Calculations on Ti2WAl9 [Fmmm, #69] with EAM (force field) (remark: doubtful: it relaxed to a cell whose proportions differ from the given one's by over 8%) yield a bulk modulus B of 77 GPa.